Compound	Space group	System	Method	Calculated lowest direct band-gap energy E$_{dir}$ [eV]
HfGe2SiO8	Cmmm	+3.6% uniaxial strain along [010]	HSE06@PBE	4.113
PbAl$_{2}$TiO$_{6}$	P4/mmm, No. 123	-	PBEsol	0.988